Simulation summary

[G0W0 from r2SCAN] SrNb2WSe6 (P-62m), start: r²SCAN: minimum direct G0W0 band gap (r2SCAN starting point) = 1.63 eV, E_g,dir − E_g (G0W0 on r2SCAN) = 0.11 eV
[r²SCAN] La2Zr3O9 (P-1): energy relative to the most stable decomposition products = 30 meV per atom
[PBEsol, with HSE06's band energies] NaLiO2 (P63/mmc), carriers: electrons: n-type density-of-states effective mass from HSE06 bands = 0.64 mₑ
[r²SCAN] Li3TlF6 (P-3c1): atomic volume = 11.0 Å^3/atom
[at 0 K, r2SCAN] NaSrP (P-62m): maximum clamped Pockels coefficient r^S = 2.80 pm/V, maximum clamped electro-optic figure of merit n³r = 49.0 pm/V, best-direction ratio of clamped n³r to the dielectric constant along the field = 3.14 pm/V
[r2SCAN+rVV10] CsAgO2 (Cmcm): ρ = 4.88 g/cm^3, energy relative to the most stable decomposition products = -12 meV per atom, cohesive energy per atom = 3.20 eV per atom
[r²SCAN] Ba2Cu2Ga (R-3m): formation energy = -0.20 eV per atom
[PBEsol] Y2RhH2 (I4/mmm): phonon-limited resistivity along the most conductive direction at room temperature = 9.61 μΩ cm, ratio of the resistivity along the least conductive direction to that along the most conductive = 1.58, phonon contribution to the electrical resistivity at 77 K (Ziman formula) = 1.83 μΩ cm, phonon-limited temperature coefficient of resistivity α (300 K) = 0.385 % per K, τ_Drude(300 K) = 24.2 fs, DFT-PBEsol intraband plasma frequency = 4.30 eV
[r²SCAN] ZrZnAl2 (P4_2/mmc): atomic volume = 16.7 Å^3/atom
[HSE06] AlAsO3 (aluminum arsenite) (R-3): theoretical lowest direct bandgap = 5.70 eV
[r2SCAN+D4] RhTeCl (C2/m): lowest zone-center optical phonon frequency = 84 1/cm, ω_max(Γ) with LO–TO splitting = 258 1/cm
[r2SCAN+rVV10] KSn2Se4 (Cm): theoretical energy gap = 1.61 eV